{"compound": "bare (110) face of tungsten", "system": "Mo(CO)6 adsorbed on a full inhibitor layer of (dimethylamino)trimethylsilane (bound by SiMe3(NMe2) → SiC5H14N* + ½ H2; 2.0 per nm²), 10 Pa gas pressure, 1.48 nm² cell", "method": "transition-state theory on optB88-vdW//r²SCAN+rVV10", "remark": "not checked against measurements; it binds more strongly between the inhibitors; with estimated vibrations", "log10 of the equilibrium fractional coverage by the intact molecule, ignoring reactions (250 °C)": -7.5}
{"compound": "amorphous SiO2 with 4.1 OH per nm²", "system": "Mo(C6H6)2 adsorbed on a full inhibitor layer of (dimethylamino)trimethylsilane (bound by SiMe3(NMe2) + H* → SiC3H9* + C2H7N; 2.8 per nm²), less one molecule per cell,, 1.45 nm² cell, gas at 10 Pa", "method": "transition-state theory on HSE06-D3(BJ)//r²SCAN+rVV10", "remark": "not checked against measurements; a structure isn't fully relaxed; one patch of a glass that a learned potential made; the slab has a lower form; with estimated vibrations", "log10 of the equilibrium fractional coverage by the intact molecule, ignoring reactions (250 °C)": -5.7}
{"compound": "amorphous Si3N4 with surface densities of 4.3 NH2 and 4.3 NH per nm²", "system": "MoCl5 adsorbed on a full inhibitor layer of acetic acid (bound by AcOH + NH2* → C2H3O2* + NH3; 4.3 per nm²), 10 Pa gas pressure, 1.16 nm² cell", "method": "transition-state theory on HSE06-D3(BJ)//r²SCAN+rVV10", "remark": "not checked against measurements; one patch of a glass that a learned potential made; the slab has a lower form; with estimated vibrations", "log10 of the equilibrium fractional coverage by the intact molecule, ignoring reactions (400 °C)": -8.8}
{"compound": "bare (0001) face of ruthenium", "system": "MoCl5 adsorbed on a full inhibitor layer of bis(dimethylamino)dimethylsilane (bound by SiMe2(NMe2)2 → SiC6H17N2* + ½ H2; 1.9 per nm²), 10 Pa gas pressure, 1.57 nm² cell", "method": "transition-state theory on optB88-vdW//r²SCAN+rVV10", "remark": "not checked against measurements; the adsorbed precursor is ionized, so this holds only at about one per cell; with estimated vibrations", "log10 of the equilibrium fractional coverage by the intact molecule, ignoring reactions (400 °C)": 0.0}